Simulation summary

Crystal	Case	Functional	Remark	Result
gas-phase dissociation MoMe6 → MoMe5 + CH3	-	PBE0-D3(BJ)//ωB97X-D3(BJ)	not checked against measurements	bond dissociation energy (BDE) at 0 K 0.84 eV
Si(OMe)4 adsorbed on bare Cu(111)	intact molecule, surface coverage 1.14 nm^-2	rev-vdW-DF2	the same calculation in r2SCAN+rVV10 missed its lab check	adsorption energy E_ads (negative = exothermic) -0.73 eV
gas-phase dissociative electron attachment e⁻ + GeMeI → GeMe + I⁻	-	r2SCAN-D4//ωB97X-D3(BJ)	not checked against measurements	0 K thermochemical threshold energy -0.06 eV
hydroxylated α-cristobalite SiO2(101) surface with a single-silanol density of 4.9 OH/nm²	etch step (*O)2ZrF2 + HF(g) → (*O)ZrF3···*OH (HF adding across the Zr-O back bond; once the site has reacted with 1 HF; Zr in place of the reacting Si atom; the site also has a dative bond to *OH), A = 1.63 nm² per surface cell	RPBE//r2SCAN+rVV10	not checked against measurements	adsorption energy of the reactant in the initial state, negative when bound -0.14 eV; reaction energy from the separated reactants to the product -0.33 eV; reaction energy from the separated reactants to the product, at the best site found -0.47 eV